DFT results

r2SCAN gives the samarium thorium sulfide Sm2ThS5 in Pnma a bulk modulus K of 77 GPa.
r2SCAN predicts that MnCo4Al5 intermetallic in P4/mmm has a bulk modulus K of 150 GPa.
r2SCAN predicts that Ba2Au3P in Pmm2 has a bulk modulus K of 57 GPa.
r2SCAN predicts that La8CoPd2 intermetallic in C2/m has a bulk modulus K of 29 GPa.
r2SCAN gives TaPd8Al2 intermetallic in Immm a bulk modulus K of 181 GPa.
r²SCAN+rVV10 predicts that Ag2GeSrTe4 in I222 has a bulk modulus K of 34 GPa.
r2SCAN gives Ca2Zn3In intermetallic in Cm a bulk modulus K of 49 GPa.
r2SCAN gives MnRu2As in Fm-3m a bulk modulus K of 224 GPa.
r2SCAN gives La4AgIn3 intermetallic in P4/mmm a bulk modulus K of 50 GPa.
r2SCAN gives the tungsten oxide WO3 in Pm-3m a bulk modulus K of 256 GPa. In experiments on WO3 (P21/c), the bulk modulus is 27 GPa.
r2SCAN predicts that Ti5MnIr6 intermetallic in P2/m has a bulk modulus K of 235 GPa.
r²SCAN+rVV10 gives CeRbSeTe in R3m a bulk modulus K of 33 GPa.